formula; space group; system; functional; remark; result
m-HfO2 (011) slab in vacuum (P21/c, 8 cation layers); -; H2O adsorbed on both faces, 1 per 37 Å² on each; PBEsol on r2SCAN+rVV10 geometries; "not checked against measurements; sensitive to the arrangement of H"; absolute vacuum-level difference between the two surfaces 0.00 eV
surface reaction CH(a) → C(a) + H(a) on the Ru(10-11) facet; -; -; RPBE//rev-vdW-DF2; -; activation energy from the adsorbed reactant 0.97 eV
amorphous InGaZnO_x (In/Ga/Zn molar ratio 3/1/2); -; "O atom (bonded to 1 In and 2 Ga; 2.23 Å from the defect) at an O vacancy holding two H (charge +2; as one H on metal and a hydroxyl; the missing O was bonded to 4 In; nearest metals In at 2.0 Å, In at 2.2 Å, In at 2.3 Å, In at 2.5 Å and Ga at 3.5 Å)"; HSE06 on r2SCAN geometries; "such values missed their lab check; a learned potential made the glass; includes a lasting rearrangement of the glass"; ¹⁷O quadrupolar coupling constant C_Q 3.97 MHz
CCHC* + CHC* formation from CCHCCHC* on the (210) plane of TiSi with a terminating Si layer (unit cell edges b < c < a); -; -; optB88-vdW//rev-vdW-DF2; not checked against measurements; energy of reaction with all species adsorbed separately 0.41 eV
SiF(ads) on Mo(321); -; slab area 1.11 × 10⁻¹⁴ cm² per cell; optB88-vdW//rev-vdW-DF2; -; adsorbate formation energy, averaged over all adsorbates at 11.7/nm², with respect to HF(g), SiH4(g) and H2(g) -2.32 eV
gaseous Si(CF3)⁻; -; triplet, anion of: (trifluoromethyl)silicon; B2GP-PLYP-D3(BJ)//ωB97X-D3(BJ); the singlet is spin-contaminated, so the true gap is probably about twice this; electronic energy difference (singlet minus triplet) 0.24 eV
Ti(NH)F4* dissociation to Ti(NH)F3* + F* on the TiN(100) surface exposing both N and Ti; -; -; harmonic transition-state theory on optB88-vdW//rev-vdW-DF2; the same calculation in rev-vdW-DF2 missed its lab check on barriers; "lg(k_fwd/s⁻¹) at 200 °C 0.1; lg(k_fwd/s⁻¹) at 300 °C 2.4; lg(k_fwd/s⁻¹) at 400 °C 3.9; base-10 logarithm of the per-site reverse rate constant in s⁻¹ at 300 °C and unit coverages 2.4"
ZrO2 in the tetragonal P42/nmc phase with 3.12% aluminum and 3.12% tantalum substitution on the cation sublattice; -; relaxed lattice parameters and positions (zero stress), one Zr30AlTaO64 SQS, no configurational averaging; DFT (LDA); not checked against measurements; "min(apc, bpc, cpc) 5.019 Å; middle pseudocubic lattice parameter 5.025 Å; longest pseudocubic axis 5.107 Å"
beta-gallium oxide; C2/m, monoclinic; C interstitial, net spin moment: 0 μB for charge +2, 1 μB for charge +1; DD-r2SCAN; one charge is never the lowest (negative U); "(+2/+1) level relative to the valence band maximum 4.40 eV; (+2/+1) level's depth below the conduction band minimum 1.14 eV"
amorphous InGaZnO_x (In/Ga/Zn molar ratio 1/1/4); -; "O atom (bonded to 4 Zn; to 3 Zn without the defect; 3.77 Å from the defect) at interstitial H (charge +1; as a hydroxyl; nearest metals Zn at 2.3 Å, Zn at 2.4 Å, Zn at 2.4 Å, Zn at 2.6 Å and Zn at 2.7 Å)"; LAK on r2SCAN geometries; "such values missed their lab check; a learned potential made the glass; includes a lasting rearrangement of the glass"; ¹⁷O quadrupolar coupling constant C_Q 3.21 MHz
supported Zn_6 cluster on a single layer of WSe2; -; lowest-lying isomer found, unreacted with the support; r2SCAN+rVV10; "this method missed its lab check; a larger cell may hold a lower, longer shape"; "average adatom–adatom binding energy per atom of the cluster, isolated-adatom reference (positive = attractive) 0.41 eV; energy cost of splitting off one atom as an isolated adatom 0.79 eV; formation energy per atom with respect to bulk metal 1.10 eV; cluster binding energy per atom with respect to atoms in vacuum (> 0 if bound) 0.59 eV; fragmentation energy, N → 4 + 2 atoms, both fragments adsorbed 0.97 eV; fragmentation energy, N → 3 + 3 atoms, both fragments adsorbed 0.92 eV"
Cu substituting for one Rh atom 2.2 Å beneath the stepped Rh(211) surface; -; -; rev-vdW-DF2; this method missed its lab check on pure metals; "reaction energy ΔE for host + Cu(s) → Cu-substituted host + Rh(s) 0.13 eV; energy change on moving the impurity to this site from an equivalent site 4.5 Å below the surface -0.29 eV"
a-InGaZnO4 (cooling rate 3 K/ps); -; "Ga atom (bonded to 4 O; 3.69 Å from the defect) at an O vacancy holding one H (charge +1; as H on metal; the missing O was bonded to 1 Ga and 2 Zn; nearest metals Ga at 1.5 Å, Zn at 2.0 Å, Zn at 2.6 Å, Ga at 2.9 Å and Ga at 2.9 Å)"; LAK on r2SCAN geometries; "such values missed their lab check; a learned potential made the glass; includes a lasting rearrangement of the glass; the sign means little, as η is near 1"; NQCC C_Q for Ga-71 -9.8 MHz
neutral complex [Au(C2H3O2)(H2O)] in water; -; "linear, singlet, ligand bound by 1 carboxyl O; ligand, in any protonation state: acetate"; ωB97M-V/SMD//B3LYP-D4 with no outer waters; -; "Wiberg bond order between gold and the coordinated carboxyl oxygen 0.40; gold–water Wiberg bond order (WBO) 0.28"
wurtzite AlN; P63mc; Si on N's site; hybrid DFT (HSE06); -; "r_min(Si–Al), charge state q = 0 2.22 Å; off-centre displacement of the Si atom at charge 0 0.11 Å; r_min(Si–Al), charge state q = -1 2.19 Å; off-centre displacement of the Si atom at charge -1 0.02 Å"
a-TiO2 (4.1 OH/nm²); -; "reaction [C4H10O3P]H* + Hf(NMe2)4 → [C4H10O3P]Hf(NMe2)3* + HNMe2 (Hf(NMe2)4 = tetrakis(dimethylamido)hafnium) at a full inhibitor layer of butylphosphonic acid (bound by BuPO3H2 + OH* → PC4H10O3* + H2O; 3.4 per nm²), 1.46 nm² of surface per supercell"; r2SCAN+rVV10; "not checked against measurements; one patch of a glass that a learned potential made; the separated products may be too high"; reaction energy to the fully separated products, referenced to the separated reactants -1.58 eV